Calculated properties

DD-PBE0 on HSE06 geometries gives a complex of Li incorporated on the Ga sublattice and Mn incorporated on the Ga sublattice in wurtzite gallium mononitride (charge +1, spin 1/2, about Cs symmetry, nucleus: Ga with 4 N at 1.92 to 1.96 Å, 6.12 Å from the atom with the most spin, mean of 2 alike) (remark: the ground state is unsure; may not be the lowest state of this charge; may be spin-contaminated; the isotropic part lacks core polarization) an isotropic ⁶⁹Ga hyperfine coupling a of 89.6 MHz and an axial ⁶⁹Ga hyperfine coupling b (A∥ = a + 2b) of 0.51 MHz. DD-PBE0 on HSE06 geometries gives Te incorporated on the O sublattice in β-gallium sesquioxide (C2/m) (charge +1, spin 1/2, on the O site with 3 Ga at a mean 1.91 Å, about Cs symmetry, nucleus: Ga with 3 O at 1.82 to 1.83 Å and 1 Te at 2.51 Å, 2.51 Å from the atom with the most spin) (remark: this charge is never the stable one; the isotropic part lacks core polarization) an isotropic ⁶⁹Ga hyperfine coupling a of -29.4 MHz and an axial ⁶⁹Ga hyperfine coupling b (A∥ = a + 2b) of -0.68 MHz.